Simulation summary

| Formula | Theory | Remark | Schottky barrier Φn [eV] | Schottky barrier Φp [eV] |
|---|---|---|---|---|
| GaN(000-1) covered by Zr5Si3 | r2SCAN with HSE06 band edges | this method failed its lab check | 0.67 | 2.49 |
| Cd(10-10)/1L-MoS2 junction | r2SCAN+rVV10 with HSE06 band edges | this method failed a lab check: a barrier's change between two contacts, against spectra | 0.346 | 1.732 |
| HfSi2 on α-Ga2O3(0001) | r2SCAN with HSE06 band edges | this method failed its lab check | -0.10 | 4.72 |
| Ti3Se4(10-10)/GaF3(10-14) interface | r2SCAN+rVV10 with HSE06 band edges | this method failed a lab check: a barrier's change between two metals on one substrate | 0.22 | 7.54 |